First-principles data

When an m-Hf0.5Zr0.5O2 (110) slab in vacuum (P21/c, 6 cation layers) (plane-by-plane Hf/Zr ordering, uncovered surfaces) is calculated with r2SCAN+rVV10 (remark: not checked against measurements), the out-of-plane distance between metal-ion layers 1 and 2, numbered from each free surface and averaged over the two is 1.249 Å, the out-of-plane distance between metal-ion layers 2 and 3, numbered from each free surface and averaged over the two is 2.293 Å and the out-of-plane distance between metal-ion layers 3 and 4, numbered from each free surface and averaged over the two is 1.380 Å.

When an m-HfO2 (010) slab in vacuum (P21/c, 6 cation layers) (1 O replaced by 2 Cl apiece on each surface per 26 Å² cell) is calculated with r2SCAN+rVV10 (remark: not checked against measurements), the out-of-plane distance between metal-ion layers 1 and 2, numbered from each free surface and averaged over the two is 2.691 Å, the out-of-plane distance between metal-ion layers 2 and 3, numbered from each free surface and averaged over the two is 2.588 Å and the out-of-plane distance between metal-ion layers 3 and 4, numbered from each free surface and averaged over the two is 2.599 Å.

When a slab model of the antipolar orthorhombic Pbca ZrO2 (211) surface (free-standing, 5 cation layers) (orientation given for a 10.1 × 5.3 × 5.1 Å bulk cell, uncapped film at its equilibrium in-plane lattice constants, areas referred to the as-cut film) is calculated with r2SCAN+rVV10 (remark: not checked against measurements), the out-of-plane distance between metal-ion layers 1 and 2, numbered from each free surface and averaged over the two is 3.002 Å and the out-of-plane distance between metal-ion layers 2 and 3, numbered from each free surface and averaged over the two is 2.996 Å.